Hf4Se3STe4, sheet by WC (remark: doubtful: it includes the strain energy of another functional's geometry) => mixing energy relative to isostructural HfSeTe and HfSTe sheets -0.548 meV atom⁻¹
Hf2SeSTe2, isolated sheet by PET-OMat-S (machine-learned potential) (remark: doubtful: the cell and its end members may not have kept one structure) => mixing energy relative to isostructural HfSeTe and HfSTe sheets -0.603 meV atom⁻¹